Formula; Case; Theory; Remark; new Ga-S bond length in the product [Å]; new H-O bond length in the product [Å]
amorphous InGaZnO4 with 6.9 × 10¹⁴ OH groups/cm²; reaction OH* + H2S → SH* + H2O (surface group's replacement), 1.16 nm² cell; r2SCAN+rVV10; "one patch of a glass that a learned potential made; other bonds change too"; 2.24; 0.96